DFT results

Task: estimate the r2SCAN+U+rVV10 result for the barium nickel chloride Ba2NiCl6 (P21/c, No. 14).
Answer: nearest neighbours (Ni–Cl) 2.39 Å and nearest neighbours (Ba–Cl) 3.09 Å